Simulation summary

LuSbO4 [I4_1/a] by BEEF-vdW (remark: doubtful) → harmonic mean of the directional hole effective masses 4.430 m_e
InAl4As4Sb [R3m], -0.5% biaxial strain in the (0001) plane by DFT (r2SCAN) → harmonic mean of the directional hole effective masses 0.267 m_e, E_strain 0.595 meV/atom, average in-plane stress (tensile positive) -0.748 GPa
Sr2AgCuS2F2 [P-4m2] by TASK (remark: doubtful) → harmonic mean of the directional hole effective masses 1.393 m_e
RbTe [Pbam], +2.4% uniaxial strain along [100] by DFT (LDA) → harmonic mean of the directional hole effective masses 0.555 m_e, E_strain 1.370 meV/atom, uniaxial normal stress (compression negative) 0.504 GPa
Br [C2/m] by HSE06+D3(BJ) (remark: doubtful) → harmonic mean of the directional hole effective masses 0.746 m_e
SrZn7O8 [P3m1], constrained to the CaZn7O8 lattice by MS0 → harmonic mean of the directional hole effective masses 0.733 m_e
C17H15PO4 [P1] by DFT (LDA) (remark: doubtful) → harmonic mean of the directional hole effective masses 2.941 m_e
MgHg2ZnTe4 [Pmm2], -3% uniaxial strain along [001] by DFT (r2SCAN) → harmonic mean of the directional hole effective masses 0.166 m_e, E_strain 2.354 meV/atom, uniaxial normal stress (compression negative) -0.727 GPa
Cu2InAlS2Se2 [P1] by rSCAN → harmonic mean of the directional hole effective masses 0.526 m_e
RuF2Br2 [Cmmm] by r2SCAN+rVV10 (remark: not the ground state; doubtful) → harmonic mean of the directional hole effective masses 1.228 m_e
Ag2O3 [Fdd2], (100) biaxial strain, ε_∥ = +2%, ε_⊥ = 0 by DFT (r2SCAN) → harmonic mean of the directional hole effective masses 3.294 m_e, E_strain 6.106 meV/atom, average in-plane stress (tensile positive) 4.158 GPa
Lu2CCl2 [P-3m1], constrained to the Sc2CCl2 lattice by DFT (LDA) → harmonic mean of the directional hole effective masses 0.862 m_e